Compound; Space group; Case; Method; Remark; Result
ordered CdSe0.5Te0.5(100) surface; P4/nmm, no. 129; 6.2 Å thick film; vdW-DF3-opt2; doubtful: it includes the strain energy of another functional's geometry; surface energy 0.6 J/m²
In5PAs3Sb; Imm2, no. 44; -; PET-OMat-S (machine-learned potential); -; "shear modulus (Hill average) 24.18 GPa; Young's modulus (Hill average) 61.92 GPa; Poisson's ratio (Hill average) 0.281; Vickers hardness (empirical estimate) 3.651 GPa; longitudinal speed of sound in a polycrystal 3.898 km/s; transverse speed of sound in a polycrystal 2.153 km/s"
SrSbAsO6(11-20) surface; P312, no. 149; 7.7 Å thick film; SCAN+rVV10; doubtful: it includes the strain energy of another functional's geometry; surface energy 1.3 J/m²
NbMo5(010) surface; C2/m, no. 12; 6.7 Å thick film; HSE03; -; computed band gap 0.0 eV
Ta4Nb3W3; Amm2, no. 38; -; r2SCAN+SOC; doubtful: it includes the strain energy of another functional's geometry; formation energy 0.0 eV per atom
V2IrRh5; Amm2, no. 38; -; MS-B86bl; -; density of states within about 0.4 eV of the Fermi level 0.625 states/eV per atom
WMoS3Se; C2/m, no. 12; two-dimensional crystal, 3L; HSE06+D3(BJ); -; "computed smallest direct gap 1.958 eV; hole mass (harmonic mean over directions) 0.768 m_e"
eulytine (Bi4Si3O12); -; Mg(Bi) defect, sublattice concentration 1/8; optPBE-vdW; doubtful: it includes the strain energy of another functional's geometry; substitution energy -0.9 eV
Co7Ni2; P-31m; -; PET-OMat-S (machine-learned potential); without LO-TO splitting; highest zone-center phonon frequency 259 cm⁻¹
Fe2Pt2Pd5(100) surface; C2/m, no. 12; 8.2 Å thick film; MACE-MPA-0 (machine-learned potential); -; surface energy 1.8 J/m²
BaSrTiSnO6; F-43m, no. 216; -; AM05+U; -; volume 13 Å³ per atom
MoVC2; P-3m1, no. 164; -; PET-OMat-S (machine-learned potential); -; bulk modulus 304 GPa
Au6InSb; Pmm2, no. 25; -; PET-OMat-S (machine-learned potential); -; volume 19 Å³ per atom
Sc4ZrAg5; P4/mmm, no. 123; -; r2SCAN+D3(BJ)-ATM; -; volume 20 Å³ per atom
Sr2AgGa; P2_1/m, no. 11; neutral V(Sr) defect (next to 4 Ag and 3 Ga), 32-site supercell, all Δμ = 0 relative to the elemental phases; SG4; doubtful: it includes the strain energy of another functional's geometry; formation energy 2.1 eV
UIrSi3(100) surface; I4mm, no. 107; 4.1 Å thick film; DFT (LDA); -; surface energy 1.7 J/m²
Fe2Pd8Ag; -; (100) film, about 13 Å thick (on the ordered crystal's own axes); DFT-HSE06; -; work function 4.3 eV
MgLa2Rh4Si3; P-4m2, no. 115; neutral La(i) defect, 30-site supercell, all Δμ = 0 relative to the elemental phases; DFT-HSE06; doubtful: it includes the strain energy of another functional's geometry; formation energy 3.4 eV
RbLiPdF6(11-20) surface; P312, no. 149; 7.9 Å thick film; r2SCAN+D3(BJ)-ATM; -; ionization potential 7.7 eV
RbICl; Cmcm, no. 63; -; MACE-MPA-0 (machine-learned potential); doubtful: the cell and its end members may not have kept one structure; energy of mixing from RbCl2 and RbI2 in the I4/mmm structure -30.88 meV/atom
TiPd2; I4/mmm, no. 139; In(Pd) defect, sublattice concentration 1/18; HSE12s; -; density of states within about 0.4 eV of the Fermi level 0.379 states/eV per atom
UB12(001) surface; Fm-3m, no. 225; 7.4 Å thick film; HISS; -; density of states within about 0.2 eV of the Fermi level 0.384 states/eV per atom
Y4N3; R-3m, no. 166; -; DFT-HSE06; doubtful: it includes the strain energy of another functional's geometry; formation energy -1.6 eV per atom
MgRuAs; Pnma, no. 62; neutral Mg(Ru) defect, 24-atom simulation cell; rev-vdW-DF2; -; density of states within about 0.4 eV of the Fermi level 0.417 states/eV per atom
Y3NpSb4; Pm-3m; -; DFT-r2SCAN; -; volume 30 Å³ per atom
TiFe2Si(110) surface; Fm-3m, no. 225; 6.0 Å thick film; DFT-r2SCAN; doubtful; work function 4.4 eV
LaCuS2; Pnma; (100) surface, 14.3 Å film; DFT-PBEsol; -; ionization potential 5.0 eV
NaP; -; (001)-oriented film, thickness of about 10 Å, with substitution of the outermost Na by Li; DFT-PBEsol; -; electron affinity 2.3 eV
K2TlCl3(001) surface; Immm, no. 71; 6.7 Å thick film; HISS; doubtful: it includes the strain energy of another functional's geometry; surface energy 0.3 J/m²
Cu2InGaSe4; I-42m, no. 121; Cd(Ga) defect, sublattice concentration 1/4; rSCAN; -; computed gap between filled and empty levels 0.000 eV
rock-salt SrS; Fm-3m; neutral Sr vacancy, 32-atom cell; PBEsol+D3; doubtful: the moment doesn't fit the electron count, so bands are partly filled on this k-mesh; "net spin moment of the cell 1.768 μB; largest spin moment on one atom 0.194 μB"
MgAgCu2(100) surface; I4/mmm, no. 139; 5.8 Å thick film; DFT-PBEsol; -; density of states within about 0.2 eV of the Fermi level 0.354 states/eV per atom